{"compound": "low-density a-InGaZnO4 model with ρ = 5.24 g·cm⁻³", "system": "O atom (bonded to 3 Zn; 2.99 Å from the defect) at an O vacancy (charge +2; the missing O was bonded to 1 In, 1 Ga and 1 Zn; nearest metals In at 2.2 Å, Zn at 2.7 Å, Ga at 2.8 Å, Zn at 3.0 Å and Zn at 3.2 Å)", "method": "LAK on r²SCAN geometries", "remark": "such values missed their lab check; a learned potential made the glass", "quadrupole coupling C_Q of ¹⁷O [MHz]": 3.64}